First-principles data

[LAK] L12 Pt3In (space group No. 221): DOS near E_F (about ±0.2 eV) = 0.693 states/eV per atom, Fermi-surface average of v_F = 4.326 10⁵ m/s
[GGA-PBEsol] W2SSe3, nanosheet (remark: doubtful): CBM depth below vacuum = 3.7 eV
[AM05] InGaPAs (space group No. 24): calculated bandgap = 0.3 eV
[PET-OMAD-S+D3(BJ) (machine-learned potential)] Al4Se3S (space group No. 156): volume = 23 Å^3/atom